Simulation summary

With HISS, we obtain for N on O's site in amorphous InGaZnO4 (at an O site originally bonded to Ga at 1.85 Å, Ga at 1.86 Å, Zn at 2.11 Å, Fermi level at the conduction band minimum, against ½N2 and ½O2) (remark: a learned potential made the glass; not checked against measurements, and a related check on crystals missed; one site in one model) a ΔEf (charge -1) of 3.42 eV.
With r2SCAN ΔSCF, we obtain for an O atom (neighbours Ga at 1.82 Å (which has 4 O), Ga at 1.83 Å (4 O), Ga at 1.85 Å (4 O)) in amorphous-phase Ga2O3 (quenched, defect-free, sample ID 3) (remark: not checked against measurements; a learned potential made the glass) a ΔEB(O 1s) with respect to the pristine-film O average of 0.46 eV.
With DD-PBE0 on HSE06 geometries, we obtain for a gallium vacancy in gallium mononitride (charge -1, spin 1, about Cs symmetry, nucleus: Ga with 4 N at 1.92 to 1.95 Å, 1.93 Å from the atom with the most spin, mean of 2 alike) (remark: the isotropic part lacks core polarization) a Fermi contact term for ⁶⁹Ga of -46.4 MHz and a Ga-69 dipolar hyperfine constant A_dip (A∥ = A_iso + 2A_dip) of 1.63 MHz.
With rev-vdW-DF2, we obtain for Na atom occupying the B lattice site of a freestanding h-BN single layer (remark: a lower bound, as the guest's own compounds aren't counted; not checked against measurements) a ΔEf, neutral charge state, B-rich, Na supplied by bcc Na of 6.95 eV and a ΔEf, neutral charge state, N-rich, Na supplied by bcc Na of 4.40 eV.
Calculations on an O atom (bonded to 4 In; 3.29 Å from the defect) at an O vacancy (charge 0; the missing O was bonded to 3 In; nearest metals In at 1.5 Å, In at 1.9 Å, In at 2.6 Å, In at 3.0 Å and In at 3.5 Å) in In-Ga-Zn oxide (amorphous, 10:1:1 metal atomic ratio) with LAK on r2SCAN geometries (remark: such values missed their lab check; a learned potential made the glass) yield an oxygen-17 quadrupolar coupling C_Q of -1.73 MHz.
Calculations on a Hf atom (bonded to 5 O at 1.99 to 2.25 Å and 1 N at 2.25 Å; bonded to the added N; 0.6 Å into the amorphous HfO2 from the interface) at an O vacancy with added NH (charge 0; 1.0 Å into the amorphous In2O3 from the interface) in a stack of amorphous In2O3 with an amorphous HfO2 overlayer with r2SCAN ΔSCF on HSE06 geometries (remark: atoms' shifts narrowly missed their lab check; one small model of the interface; the frozen core made Hf's shifts 21% too large in test molecules) yield a ΔEB(Hf 4f) relative to the same atom in the defect-free system of 0.00 eV.
Calculations on Hf5 Sn3 (P63/mcm, #193) (r²SCAN geometry) with r2SCAN + Boltzmann transport with a constant mean free path (remark: this method missed its lab check; the bands' parts of the mean Hall coefficient nearly cancel, so unequal scattering could change even its sign) yield an apparent carrier conc. n_Hall at 295 K (from magnitude of avg. RH) of 6.06 ×10²² cm⁻³ and a μH/λ at 295 K (mean free path λ in nm) of 0.383 cm2/V·s.
With r2SCAN+rVV10, we obtain for the reaction O-H* + IiPr → O* and (IiPr·H)* (IiPr = 1,3-diisopropylimidazol-2-ylidene) on a-SiO2 with a surface OH coverage of 4.1 per nm² (slab cell with a surface area of 1.45 nm²) (remark: one patch of a glass that a learned potential made; the reference surface relaxed to a lower form; the slab has a lower form) a r(H–C) for the bond formed, product structure of 1.09 angstrom.
Calculations on a Cl atom (in C3H7ClSi; bonded to Si, and to Ru of the surface) of reacted Si(nPr)Cl3 (split into C3H7ClSi (on O and Ru) and 2 × Cl (on Ru)) on (2×2)-O_hcp/Ru(0001) at θ_O = 0.25 (surface coverage 0.99 nm⁻²) with PBEsol ΔSCF on r2SCAN+rVV10 geometries (remark: not checked against measurements; other products may be lower) yield a core-level Cl 2p3/2 binding-energy shift (relative to Cl bonded to Si in gaseous Si(nPr)Cl3, after adding the adsorbate-free surface's work function) of -2.06 eV.
With r²SCAN, we obtain for the interstitial-type Frank partial dislocation in aluminium antimonide (F-43m, #216) (partial with b = 1/3⟨111⟩ bounding a (111) stacking fault, ξ ∥ ⟨110⟩, lowest-energy core of those found, dipole supercell with cores 23 Å apart) (remark: not checked against measurements) a smallest Al-Sb bond distance at the Al core of 2.59 angstrom, a largest Al–Sb bond distance at the Al core of 2.84 angstrom, a shortest Al–Al bond in the Al dislocation core of 2.68 angstrom and a maximum Al–Al bond length at the Al core of 2.69 angstrom.
Calculations on vanadium on the germanium site in zincblende Ge0.5Si0.5 (F-43m, #216) with r²SCAN yield a Bader charge of the V atom in charge state -1 of 0.94 e.
Calculations on H_i in a-In-Ga-O (In:Ga = 1:5) (180-atom supercell, sample 6, EF at the CBM, referenced to ½H2) with HSE06 (relaxed in HSE06) (remark: a learned potential made the glass; not checked against measurements; includes a lasting rearrangement of the glass) yield an E_form at the most stable site (OH beside 2 trapped e⁻, q = -1) of 0.02 eV.
Calculations on vanadium on the lanthanum site in A-lanthanum sesquioxide (using elemental reference phases for the atomic chemical potentials) with rev-vdW-DF2 with HSE06 band edges (remark: not checked against measurements) yield a defect formation enthalpy with the Fermi energy at midgap of 3.02 eV and a stable charge state q at midgap EF of 2 e.
With HSE06-D3(BJ)//r2SCAN+rVV10, we obtain for the reaction N-H* + SiH2Cl2 → N-SiHCl2* + H2 (first ligand exchange) on β-Si3N4(0001) with NH2 at 6.0 × 10¹⁴ cm⁻² and NH at 6.0 × 10¹⁴ cm⁻² (lateral cell size 1.50 nm²) (remark: r2SCAN+rVV10 missed its lab check on barriers; other bonds change too) a ΔE‡ relative to the adsorbed reactants of 1.18 eV, a saddle-point energy relative to the reactant asymptote of 0.52 eV, a reverse barrier from the adsorbed products of 1.69 eV and a largest energy rise from any state to any later state along the reaction coordinate, including product desorption of 1.18 eV.
Calculations on the gas-phase dissociative electron attachment e⁻ + GeCl3(NHMe) → GeCl3 + NHMe⁻ with PBE0-D3(BJ)//ωB97X-D3(BJ) (remark: not checked against measurements) yield a thermochemical onset at 0 K of 2.88 eV.
With rev-vdW-DF2, we obtain for the C6H6 adsorbate layer on the mixed Mo–Si termination of tetragonal MoSi2(110) (lateral cell area: 1.61 nm²) (remark: not checked against measurements) an average chemisorption or physisorption energy per adsorbate at 0.6 per nm², negative if bound of -0.78 eV, an average chemisorption or physisorption energy per adsorbate at 1.2 per nm², negative if bound of -0.77 eV, an average chemisorption or physisorption energy per adsorbate at 1.9 per nm², negative if bound of -0.76 eV, an average chemisorption or physisorption energy per adsorbate at 2.5 per nm², negative if bound of -0.70 eV, an average chemisorption or physisorption energy per adsorbate at 3.1 per nm², negative if bound of -0.67 eV and an average chemisorption or physisorption energy per adsorbate at 3.7 per nm², negative if bound of -0.62 eV.
With LAK, we obtain for Si on Ru's site in a stack of amorphous HfO2 between Ru(0001) electrodes (in the electrode's outer plane at interface 1, at a site bonded to 1 Hf + 9 Ru, 10.5×10¹³ per cm²) (remark: one site in one model; only its sign was checked against measurements) a change in electron barrier height, ΔΦB,n (positive = higher EWF) of -0.06 eV.
Calculations on palladium on the indium site in bixbyite diindium trioxide (Ia-3, #206) (substitutional 8a site bonded to 6 O, mean bond length at the site 2.18 Å, atoms exchanged with the pure elemental phases) with rev-vdW-DF2 with HSE06 band edges (remark: not checked against measurements) yield a defect formation enthalpy with the Fermi energy at midgap of 2.24 eV and a stable charge state q at midgap EF of 1 e.
Calculations on an interstitial chlorine atom in ordered Ga0.125Al0.875N (Cm, #8) (alloy with an ordered atomic arrangement) with HSE yield a closest chlorine–nitrogen distance, charge state +1 of 1.68 angstrom and a closest chlorine–aluminum distance, charge state -1 of 2.18 angstrom.
With optB88-vdW//rev-vdW-DF2, we obtain for SiH2Cl(a) → SiH2(a) + Cl(a) on the Mo(111) facet (remark: the same calculation in rev-vdW-DF2 missed its lab check; no saddle was found on the path) an energy barrier of the proposed pathway from the adsorbed reactant of 0.00 eV.
With detailed balance with unit sticking on optB88-vdW//rev-vdW-DF2, we obtain for H2O(ads) on TiSi2(021) (C49 structure, Si termination, a < c < b) (remark: the same calculation in rev-vdW-DF2 missed its lab check on binding energies) a log10(kd/s⁻¹) for desorption at 200 °C of 11.6, a log10(kd/s⁻¹) for desorption at 300 °C of 12.2 and a log10(kd/s⁻¹) for desorption at 400 °C of 12.5.
Calculations on the reaction SiHCl3(g) → SiHCl2* + Cl* (dissociative adsorption; the two halves go to the two atoms of one dimer) at whichever two nearby dimer atoms give the lowest path (bare Si and bare Si) on adsorbate-free Si(001)-(2×1) strained biaxially by −3.0% in the surface plane (lateral cell area of 2.22 nm²) with transition-state theory on RPBE//r2SCAN+rVV10 (remark: r2SCAN+rVV10 missed its lab check on barriers) yield a log₁₀ of the rate of crossing the barrier from the gas, per free site, in s⁻¹, at p = 1 Torr and T = 400 °C of -3.0, a log₁₀ of the rate of crossing the barrier from the gas, per free site, in s⁻¹, at p = 1 Torr and T = 600 °C of -2.0, a log₁₀ of the rate of crossing the barrier from the gas, per free site, in s⁻¹, at p = 1 Torr and T = 800 °C of -1.3 and a log₁₀ of the rate of crossing the barrier from the gas, per free site, in s⁻¹, at p = 1 Torr and T = 1000 °C of -0.9.
Calculations on the gas-phase reaction Cu(C5Me5)2 → Cu(C5Me5) + C5Me5 with r2SCAN-D4//PBE0-D3(BJ) (remark: not checked against measurements; the functionals disagree widely) yield a BDE_298 of 255.9 kJ/mol.
Calculations on initially bare C-type (bixbyite) Y2O3(111) after HF adsorption to a surface coverage of 3.1 per square nanometer (A = 1.94 nm² per surface cell) with rev-vdW-DF2//r2SCAN+rVV10 yield a modification-induced vacuum level shift, measured against the potential deep inside the slab of -0.76 eV.
Calculations on a 4-atom W cluster on bare WC(0001), ending in W (energetically preferred flat adsorption geometry) with r2SCAN+rVV10 yield a minimum W-W interatomic distance in the cluster of 2.50 angstrom, a shortest distance to a surface W atom of 2.54 angstrom, a Q_Bader of the cluster of -0.55 e, a net Hirshfeld spin moment of the cluster of 0.0 μB and a cluster–support adhesion energy, E_adh (gas-phase cluster fixed in the adsorbed geometry as reference, positive for binding) of 15.57 eV.
With transition-state theory on rev-vdW-DF2//r2SCAN+rVV10, we obtain for the reaction Ge-H* + SiH2Cl2 → Ge-Cl* + SiH3Cl on Ge(100)-(2×1), with one H on each dimer atom (1.28 nm² cell, gas at 10 Pa) (remark: this method missed its lab check on sticking probabilities) a log10 of the site-normalised net rate (s⁻¹) at 150 °C, parallel reactions not considered of -11.0, a log10 of the site-normalised net rate (s⁻¹) at 250 °C, parallel reactions not considered of -8.7, a log10 of the site-normalised net rate (s⁻¹) at 350 °C, parallel reactions not considered of -7.2 and a log10 of the site-normalised net rate (s⁻¹) at 450 °C, parallel reactions not considered of -6.1.
Calculations on a Ga atom (bonded to 4 O; to 5 O without the defect; 2.97 Å from the defect) at interstitial H (charge -1; as H on metal; nearest metals Zn at 1.8 Å, In at 1.8 Å, Zn at 3.0 Å, Ga at 3.0 Å and In at 3.0 Å) in In-Ga-Zn oxide (amorphous, 2:1:2 metal atomic ratio) with r²SCAN (remark: such values missed their lab check; a learned potential made the glass; usually not the lowest form at this charge; includes a lasting rearrangement of the glass) yield a ⁷¹Ga quadrupole coupling C_Q (eQV_zz/h) of -15.3 MHz and a quadrupole asymmetry parameter η of 0.74.
Calculations on SiH3(NMe2) adsorbed on bare NiAl(110) (not dissociated, surface concentration 1.08E14 cm-2) with vdW-DF2 (remark: the same calculation in r2SCAN+rVV10 missed its lab check) yield an energy of adsorption, negative when adsorption is favorable of -0.27 eV.
With optB88-vdW//rev-vdW-DF2, we obtain for the conversion of adsorbed Rh(CH2CHCH2)(CO)2 and adsorbed oxygen into adsorbed Rh(CH2CHCH2)(CO) and adsorbed CO2 on Rh(211) (remark: the same calculation in rev-vdW-DF2 missed its lab check; the saddle is only one stage's, and another may be higher; DFT didn't follow the whole path) an energy barrier measured from the isolated adsorbed reactants of 1.47 eV.
Calculations on Si at the coincidence interface of Ru(0001) with N-terminated wurtzite AlN(000-1) (one solute atom per 0.76 nm², matched at 4:3 surface cells, rotated by 30°, AlN strained by 0.5% and 0.5%) with GGA-PBEsol (remark: not checked against measurements; an idealized interface, with no sites tried inside the AlN) yield an E_seg,min (from a bulk Ru substitutional site, negative if bound) of -0.76 eV.
With PBEsol + Boltzmann transport with a constant mean free path, we obtain for Ag2 As2 Ba1 (I4/mmm, #139) (r²SCAN geometry) (remark: the same calculation in r2SCAN missed its lab check; the mean Hall coefficient's sign depends on the scattering that is assumed) a 295 K ordinary Hall coeff. (low field, B along a, − for electrons, + for holes) of -3.07 ×10⁻¹⁰ m³/C, a normal Hall coefficient at 295 K in a weak magnetic field parallel to c (negative for n-type conduction) of 4.73 ×10⁻¹⁰ m³/C and an orientationally averaged weak-field ordinary Hall coefficient at 295 K of -0.473 ×10⁻¹⁰ m³/C.
With rev-vdW-DF2, we obtain for Ni(CH3N(CH3)CH2CHN(CH3)CH3)/Ni(111) (remark: this method missed its lab check) a ΔE_form (ref. Ni(s), CH4(g), NH3(g), H2(g)) of 5.36 eV.